MnFe(PO₄)₂ in P2₁/m, #11
functional: r²SCAN+U
hole mass (along b): 0.64 m_e
hole mass (along a): 5.6 m_e

InICl2 in C2/m
functional: r²SCAN+rVV10
hole mass (at 4° from [101]): 0.84 m_e
hole mass (along b): 3.9 m_e
hole mass (at 4° from [10−1]): 8.6 m_e

CaMn₂ZrO₆ in R3, #146
functional: r²SCAN+U
hole mass (in the ab plane): 0.86 m_e
hole mass (along c): 0.97 m_e

Rb₂ReI₂Br₄ in I4/m, #87
functional: r²SCAN+rVV10
hole mass (in the ab plane): 1.5 m_e

CsKAgP in P21/m
functional: r²SCAN+rVV10
hole mass (at 5° from a): 2.6 m_e
hole mass (along b): 3.1 m_e
hole mass (at 5° from the normal to the ab plane): 10 m_e

K2SrPaS4 in P2/m
functional: r²SCAN+rVV10
hole mass (along b): 7.6 m_e

Ca₃MnO₄ in Cmmm, #65
functional: r²SCAN+U
hole mass (along b): 1.6 m_e
hole mass (along c): 2.8 m_e
hole mass (along a): 3.3 m_e

BiGa₂RuO₈ in Cmmm, #65
functional: r2SCAN
hole mass (along a): 1.3 m_e
hole mass (along b): 5.2 m_e
hole mass (along c): 6.7 m_e

KGaZrCl6 in P42nm
functional: r²SCAN+rVV10
hole mass (in the ab plane): 2.1 m_e
hole mass (along c): 42 m_e

Ru₂AsP₃ in Pm, #6
functional: r2SCAN
hole mass (at 3° from [10−1]): 0.23 m_e
hole mass (along b): 0.34 m_e
hole mass (at 5° from [101]): 0.52 m_e

BaTi4(PO4)6 in R-3
functional: r2SCAN
hole mass (in the ab plane): 18 m_e
hole mass (along c): 13 m_e

CaMg₁₄CrO₁₆ in Pmmm, #47
functional: r²SCAN+U
hole mass (along a): 2.2 m_e

Ag₄IBr₂Cl in I4̄2m, #121
functional: r²SCAN+rVV10
hole mass (in the ab plane): 1.4 m_e
hole mass (along c): 1.2 m_e

Cs₂RbBr₃ in Immm, #71
functional: r²SCAN+rVV10
hole mass (along b): 2.4 m_e
hole mass (along c): 4.9 m_e
hole mass (along a): 5.0 m_e

ScWReO₈ in P3m1, #156
functional: r²SCAN+rVV10
hole mass (in the ab plane): 4.7 m_e
hole mass (along c): 9.0 m_e

Ba₃OSeS in P2₁/m, #11
functional: r²SCAN+rVV10
hole mass (along b): 0.65 m_e
hole mass (at 4° from a): 1.6 m_e
hole mass (at 4° from the normal to the ab plane): 9.9 m_e